DFT results

RPBE on r2SCAN geometries gives vacancy-assisted Co migration in intermetallic ScAl in Pm3̄m, #221 (substituting for Sc, as a complex with a vacant Sc site) a transition-state cobalt magnetic moment of 0.91 μB.